Crystal & Space group & Method & Remark & Formation energy [eV per atom] \\
\hline
Li$_4$HF$_3$ & Pm$\bar{3}$m & r²SCAN & - & -2.48 \\
K2RbYI6 & R3 & r²SCAN & - & -1.82 \\
ZrRuSn & P-62m & revTPSS & doubtful: it includes the strain energy of another functional's geometry & -0.63 \\
Ag$_3$Ni & P4/mmm & HSE & - & 0.20 \\
Ca3Nb2O8 & C2/m & N12 & - & -2.85 \\
ScGe$_2$SbSe$_2$S$_3$ & Cm & r2SCAN+rVV10 & - & -0.75 \\
HfAs2O6F2 & P-3m1 & optB86b-vdW & doubtful: it includes the strain energy of another functional's geometry & -2.13 \\
V2AuC & R3m & GGA-PBEsol & - & -0.44 \\
Ba4SeS2Te & Pmmm & MACE-MPA-0 (machine-learned potential) & - & -1.96 \\
PtPdBa$_8$P$_2$ & C2/m & GGA-PBEsol & - & -0.64 \\
SnInTe$_3$ & P$\bar{3}$1m & HSE06+D3(BJ) & - & -0.23 \\
Ta2Mo3 & R-3m & MS1 & - & -0.18 \\
Ag$_3$P$_{11}$ & Cm & LDA & doubtful: it includes the strain energy of another functional's geometry & -0.02 \\
Zn$_3$CdSe$_3$Te & P3m1 & r2SCAN+D4 & doubtful: it includes the strain energy of another functional's geometry & -0.69 \\
Nb$_3$Ta$_4$ & I4/mmm & LDA & doubtful: it includes the strain energy of another functional's geometry & 0.00 \\
rock-salt RaSe & - & GAM & - & -1.64 \\
Mg2Hg4Te3Se3 & P1 & HSE & - & -0.58 \\
AlInZr$_2$C & P4/mmm & LDA & - & -0.43 \\
Al$_7$P$_2$Sb$_5$ & R3m & PET-MAD-S 1.6+D3(BJ) (machine-learned potential) & - & -0.29 \\
PdNa$_2$S$_2$ & Immm & r²SCAN & - & -1.00 \\
Sn$_2$CuPd$_3$ & P4/mmm & LDA & - & -0.33 \\
Sn$_2$Ge$_3$Si$_3$ & Cmm2 & PET-MAD-S 1.6 (machine-learned potential) & - & 0.09 \\
Pd2CuSn & I4/mmm & r2SCAN+SOC & - & -0.38 \\
TaZrWMo & P4mm & r²SCAN & - & 0.04 \\